WC run on Nb3Ir (Pm-3n, No. 223) finished: DOS within ~0.4 eV of E_F = 0.773 states/eV per atom